DFT results

Within r2SCAN+rVV10, a free-standing (100) film of 6 cation layers cut from polar orthorhombic (Pca21) Hf0.5Zr0.5O2 (polar axis c, Hf and Zr in alternate planes, with 2 HF taken up on each face per 26 Å² cell) (remark: not checked against measurements) is found to have a mean bond length of F bound to 1 cation (at the polarization's positive face) of 1.98 Å, a mean Bader charge of F bound to 1 cation (at the polarization's positive face) of -0.74 e, an average M–F_2c bond length on the positive polar face of 2.12 Å, an average net atomic charge (Bader) of fluorine with 2 cation neighbors at the polarization's positive face of -0.78 e, an average M–O_3c bond length on the positive polar face of 2.13 Å and an average net atomic charge (Bader) of oxygen with 3 cation neighbors at the polarization's positive face of -1.34 e.
Within r2SCAN+rVV10, a free-standing (101) film of 12 cation layers cut from polar orthorhombic (Pca21) HfO2 (polar axis c, with 1 × (F⁻ added on the positive face and O replaced by F on the negative face) per 36 Å² cell) (remark: not checked against measurements) is found to have a mean bond length of F bound to 1 cation (at the polarization's negative face) of 1.91 Å, a mean Bader charge of F bound to 1 cation (at the polarization's negative face) of -0.70 e, a mean cation–O bond length for 3-coordinate O on the negatively polarized surface of 2.11 Å and an average partial charge (Bader) of O with cation coordination number 3 at the negative polar surface of -1.31 e.